Simulation summary

Crystal; Space group; Method; Remark; CBM effective mass [m_0]
GeO4Pt; I4_1md, No. 109; r2SCAN; -; 0.46
PbSr4Te5; I4/mmm, No. 139; r2SCAN; -; 0.19
AlGaS2SeTeZn; P1, No. 1; r2SCAN; doubtful; 0.23
KAgSnF6; P312; PBEsol; -; 0.67
Cd2Mg4S3Se3; P3m1, No. 156; r2SCAN; -; 0.21
In2AlGaS4; C2; TASK; -; 0.23
AuBC4N4; P-43m, No. 215; PBEsol; doubtful; 2.75
chalcopyrite MgSb2Sn; -; r2SCAN; -; 0.07